The reaction MoO2Cl2 → MoO2Cl2* (between the inhibitors) at a full inhibitor layer of pyridine (bound by pyridine → C5H4N* + ½ H2; 4.6 per nm²) on clean Mo(110) (lateral cell area: 1.54 nm²) was studied in rev-vdW-DF2//r2SCAN+rVV10 (remark: not checked against measurements; the inhibitors move aside, over an unknown barrier), where its reaction energy from the separated reactants to the adsorbed products equals -2.80 eV.

Within HSE06-D3(BJ)//r2SCAN+rVV10, the reaction O-H* + Hf(NMe2)4 → O-Hf(NMe2)3* + HNMe2 (Hf(NMe2)4 = tetrakis(dimethylamido)hafnium) at a full inhibitor layer of (dimethylamino)dimethyl(3,3,3-trifluoropropyl)silane (bound by SiMe2(C2H4CF3)(NMe2) + H* → SiC5H10F3* + C2H7N; 1.7 per nm²) on a-HfO<sub>2</sub> (6.7 OH/nm²) (lateral cell area: 1.19 nm²) (remark: not checked against measurements; a surface atom is drawn up, over an unknown barrier; one patch of a glass that a learned potential made) is found to have a reaction energy from the separated reactants to the adsorbed products of -0.58 eV and a reaction energy to the fully separated products, referenced to the separated reactants of -0.33 eV.

Within optB88-vdW//r2SCAN+rVV10, the reaction SiH3(NSi2H6) → SiH3* + NSi2H6* at a full inhibitor layer of butanethiol (bound by BuSH → C4H9S* + ½ H2; 6.1 per nm²), less one molecule per cell, on bare W(110) (1.48 nm² cell) (remark: not checked against measurements; other bonds change too; the inhibitors move aside, over an unknown barrier; the reference layer relaxed to a lower form) is found to have a reaction energy from the separated reactants to the adsorbed products of -1.53 eV.

Within r2SCAN+rVV10, the reaction Mo(CO)6 → Mo(CO)5* + CO* at a full inhibitor layer of thiophene (bound by thiophene → C4H3S* + ½ H2; 3.9 per nm²), less one molecule per cell, on clean TiN(100) (lateral cell area: 1.78 nm²) (remark: not checked against measurements; other bonds change too; the inhibitors move aside, over an unknown barrier) is found to have a reaction energy from the separated reactants to the adsorbed products of -0.99 eV.